{"formula": "RaAc2MnS5", "sg": "I4/mcm", "xc": "r2SCAN+rVV10", "VBM-referenced center of mass of the occupied S 3p partial DOS [eV]": -2.27}
{"formula": "Ta4RhPt3", "sg": "C2/m", "xc": "r2SCAN", "Ta 5d PDOS at EF (states/eV/Ta atom)": 0.74, "Rh 4d PDOS at EF (states/eV/Rh atom)": 0.34, "Pt 5d PDOS at EF (states/eV/Pt atom)": 0.23}